Task: estimate the r2SCAN meta-GGA result for a WFeB(102) slab (Pnma, No. 62).
Answer: work function 4.90 eV

Task: estimate the r2SCAN meta-GGA result for a Cu$_4$Al(100) slab (P2$_1$3, No. 198).
Answer: work function 4.46 eV

Q: What does r2SCAN meta-GGA give for a CaCu$_6$Ge$_2$(102) slab (P4/mmm, No. 123)?
A: The work function is 4.19 eV.

Task: estimate the r2SCAN meta-GGA result for a TiW$_4$(20$\bar{1}$) slab (C2/m, No. 12).
Answer: work function 4.32 eV

Task: estimate the r2SCAN meta-GGA result for the (10-12) surface of TiP (P63/mmc).
Answer: work function 3.35 eV

Q: What does r2SCAN meta-GGA give for the (102) surface of ZrCuSi2 (P4/nmm)?
A: The work function is 4.38 eV.

Q: What does r2SCAN meta-GGA give for the (103) surface of YCu2Si2 (I4/mmm)?
A: The work function is 4.18 eV.

Q: What does r2SCAN meta-GGA give for a La$_3$Ga$_2$Al$_9$(100) slab (Immm, No. 71)?
A: The work function is 3.72 eV.